tetragonal RbSrH2F in P4/mmm, no. 123 was studied in LDA, where its me* equals 0.44 m_0. Within PET-OMat-S (machine-learned potential), tetragonal HfZrSi2O8 in I-4, no. 82 ((001) biaxial strain, ε = -2.4%) is found to have a κl,avg (300 K) of 12.07 W m⁻¹ K⁻¹, a lattice thermal conductivity perpendicular to the c axis at room temperature of 14.99 W m⁻¹ K⁻¹, a lattice thermal conductivity in the c direction at room temperature of 6.223 W m⁻¹ K⁻¹ and a lattice thermal conductivity (κxx + κyy + κzz)/3 at room temperature with one isotope per element of 12.20 W m⁻¹ K⁻¹. Within r2SCAN, monoclinic Ti2Zr2N3 in C2/m, no. 12 is found to have a calculated density of 6.226 g/cm3, a nearest-neighbor distance averaged over all atoms of 2.132 Å, an a of 10.19 Å, a unit-cell parameter b of 3.084 Å, a c lattice constant of 5.499 Å and a β (conventional cell) of 98.70 deg. tetragonal SrRuFeB2 in I-4m2, no. 119 was studied in HSE06, where its net magnetic moment μ equals 0.40 μB/atom. Within PBEsol+DMFT, cubic ScNiAs in F-43m, no. 216 ((001) biaxial strain, ε = -1.5%) is found to have a max. long-lived d moment (PM state) of 0.000 μB and a largest instantaneous d-shell magnetic moment of 0.966 μB. Within r2SCAN, orthorhombic HfAgInSn in Pmmm, no. 47 is found to have a N(E) within ~0.2 eV of EF of 0.378 states/eV per atom, a mean Fermi velocity ⟨vF⟩ of 6.850 10⁵ m/s, an orientationally averaged unscreened plasma frequency of 5.609 eV and a ρ × λ (directional average) of 13.39 10⁻¹⁶ Ω m². Within PET-OMat-S (machine-learned potential), rhombohedral Zr4Pt3NiGe4 in R3m, no. 160 (remark: without LO-TO splitting) is found to have a top zone-centre optical mode of 251 cm-1. orthorhombic Na2Pd3O4 in Immm, no. 71 (-2% axial strain in the [001] direction) was studied in DD-RSH-CAM, where its calculated bandgap energy equals 2.81 eV.